Simulation summary

LAK ΔSCF on r2SCAN geometries predicts that an In atom (neighbours O at 2.12, 2.25, 2.26, 2.28 and 2.30 Å; H at 1.90 Å; nearest metal Ga at 2.99 Å; 1.9 Å from the defect) at interstitial H (charge -1; as H on metal; nearest metals In at 1.9 Å, In at 1.9 Å, Zn at 2.9 Å, Ga at 3.1 Å and Zn at 3.7 Å) in melt-quenched amorphous InGaZnO4 (quench rate 270 K/ps) (remark: not checked against measurements; a learned potential made the glass; usually not the lowest form at this charge; without the cell's charged background, about 0.2 eV higher per unit of positive charge) has a core-level In 3d binding-energy shift (relative to its element's mean in the defect-free film) of 0.21 eV.